Within RPBE-D3//r²SCAN+rVV10, CF<sub>3</sub>COOH on the Si(100)-(2×1):Cl surface, one Cl on every dimer atom (coverage 0.85 per nm², intact) (remark: not checked against measurements; at best metastable, as a reacted form is lower in r2SCAN+rVV10) is found to have an adsorption energy (negative if bound) of -0.23 eV.
Within ωB97M-V//ωB97X-D3(BJ), the gas-phase ion-pair formation e⁻ + SnMe2Br2 → SnMe2Br⁺ + Br⁻ + e⁻ (remark: not checked against measurements) is found to have a thermodynamic threshold (T = 0 K) of 7.09 eV.
The reaction O-H* + HfI4 → O-HfI3* + HI on a-Al<sub>2</sub>O<sub>3</sub> (7.2 OH/nm²) (1.11 nm² cell, gas at 10 Pa) was studied in transition-state theory on ωB97M-V//r²SCAN+rVV10 (remark: not checked against measurements; one patch of a glass that a learned potential made; other bonds change too; the slab has a lower form), where its E<sub>a</sub> for desorption of the gaseous product (Arrhenius, 250 °C) equals 0.45 eV and its lg(k<sub>des</sub>/s⁻¹) for gaseous product desorption, T = 250 °C equals 10.8.
a metal-ferroelectric-metal stack of (001)-oriented P4mm PbTiO<sub>3</sub> and Ir(001) electrodes at zero bias (17 cation planes thick, ending in PbO, fcc Ir strained to fit the film, abrupt single-domain model) was studied in LDA on r²SCAN+rVV10 geometries (remark: the same calculation in HSE06 missed its lab check), where its n-type Schottky barrier with polarisation pointing away from the interface equals 0.60 eV, its n-type SBH (polarization into the interface) equals 0.74 eV, its hole Schottky barrier height with polarization pointing away from the interface equals 1.05 eV and its φ<sub>Bp</sub> at the interface where P points from the film into the electrode equals 0.91 eV.
the gas-phase reaction GaEtCl2 → GaCl2 + Et was studied in a collision-limit estimate on ωB97M(2)//PBE0-D3(BJ) (remark: not checked against measurements), where its upper bound on log10(k∞/s⁻¹) at 200 °C equals -14.1, its upper bound on log10(k∞/s⁻¹) at 300 °C equals -8.2 and its upper bound on log10(k∞/s⁻¹) at 400 °C equals -4.1.
Interstitial Na in alpha-TeO2 (P41212) was studied in r²SCAN (remark: this charge state isn't settled), where its nearest-neighbour Na–O distance, charge state -1 equals 2.15 Å.
Within ωB97M-V//ωB97X-D3(BJ), gaseous CH3CF (remark: not checked against measurements) is found to have an IE_ad of 8.97 eV.
The reaction H2S(g) → S(surface) + H2(g) on bare Mo(100) following sulfur adsorption, 15.2 × 10¹⁴ cm⁻² S added (0.79 nm² cell) was studied in RPBE//r²SCAN+rVV10 (remark: r2SCAN+rVV10 missed its lab check; a rebuilt layer, which a real surface needn't reach; r2SCAN+rVV10's magnetism here may be an artefact), where its average reaction energy from zero to this coverage equals -1.52 eV.
Within r²SCAN, an In atom (bonded to 6 O; 3.11 Å from the defect) at interstitial H (charge -1; as H on metal; nearest metals Zn at 1.6 Å, Zn at 1.7 Å, Ga at 3.0 Å, In at 3.1 Å and Zn at 3.1 Å) in amorphous InGaZnO<sub>4</sub> with a low mass density of 5.24 g cm⁻³ (remark: not checked against measurements; a learned potential made the glass; usually not the lowest form at this charge; includes a lasting rearrangement of the glass; without the cell's charged background, about 0.2 eV higher per unit of positive charge; with the core hole its sign may differ) is found to have an In 1s BE shift (initial state only) vs. mean In BE of the defect-free film of -0.37 eV and an initial-state In 1s core-level shift (CLS) from the same atom's binding energy in the pristine structure of -0.14 eV.
gaseous CoHF (name: fluorohydridocobalt) was studied in ωB97M-V//ωB97X-D3(BJ) (remark: spin-contaminated), where its energy of the relaxed cation relative to the cation at the neutral geometry equals -0.68 eV.
Within transition-state theory on optB88-vdW//r²SCAN+rVV10, the reaction [C4H7O]* + Hf(NMe2)4 → NMe2* + [C4H7O]Hf(NMe2)3* (Hf(NMe2)4 = tetrakis(dimethylamido)hafnium) at a full inhibitor layer of butanal (bound by butanal → C4H7O* + ½ H2; 4.0 per nm²) on clean W(110) (1.48 nm² cell, gas at 10 Pa) (remark: not checked against measurements; from a constrained structure, not a true saddle; the final products' energy is unknown; with estimated vibrations) is found to have a log10 of net reaction events per site per second at 150 °C, disregarding competing reactions of -44.9, a log10 of net reaction events per site per second at 250 °C, disregarding competing reactions of -37.6 and a log10 of net reaction events per site per second at 350 °C, disregarding competing reactions of -32.6.
An Ir atom (bonded to H and 9 C) of intact adsorbed (1,3-cyclohexadiene)(methylcyclopentadienyl)iridium on Ir(111) with a quarter monolayer of O adsorbed at fcc hollows in a (2×2) pattern (coverage 0.98 per nm²) was studied in RPBE ΔSCF on r²SCAN+rVV10 geometries (remark: not checked against measurements; less sure for a transition metal in a compound), where its core-level Ir 4f7/2 binding-energy shift (relative to Ir bonded to 9 C in gaseous Ir(MeCp)(chd), after adding the adsorbate-free surface's work function) equals 0.81 eV.
CHCHC(ads) → CHC(ads) + CH(ads) on IrSi(011) with Si termination, axes b < a < c was studied in RPBE//rev-vdW-DF2 (remark: not checked against measurements), where its ΔE<sub>rxn</sub> (species adsorbed separately) equals 1.42 eV.
O-deficient site (V_O) with 2 H added, close to the a-SiO<sub>2</sub>/a-InGaZnO<sub>4</sub> interface (0.7 Å into the amorphous InGaZnO4 from interface 2) was studied in TASK (remark: one site in one model; shallow levels aren't counted; the passivant doesn't stay bonded at the defect; includes a wider rearrangement of the stack; its depth differs with its charge), where its equilibrium trap charge state with E<sub>F</sub> at E<sub>v</sub> of a-InGaZnO<sub>4</sub> equals 4 e and its charge state of lowest formation energy at the conduction band minimum of amorphous InGaZnO<sub>4</sub> equals 0.00 e.
Within HSE06 on r²SCAN geometries, an O atom (bonded to 2 Ga and 1 Zn at 1.83 to 2.03 Å) in a-In–Ga–Zn–O with cation ratio In:Ga:Zn = 3:2:1 (defect-free, quenched sample 2) (remark: such values missed their lab check; a learned potential made the glass) is found to have a C_Q (e²qQ/h) of ¹⁷O of 5.38 MHz.
The reaction O-H* + CoCp(CO)2 → O-Co(CO)2* + CpH (CoCp(CO)2 = dicarbonyl(cyclopentadienyl)cobalt) on amorphous SiO2 with 4.1 OH per nm² (1.45 nm² cell) was studied in optB88-vdW//r²SCAN+rVV10 (remark: r2SCAN+rVV10 missed its lab check on barriers; a lower path may exist; one patch of a glass that a learned potential made; other bonds change too; the slab has a lower form), where its E<sub>a</sub> from the adsorbed state equals 1.92 eV and its E<sub>TS</sub> − E(separated reactants) equals 0.80 eV.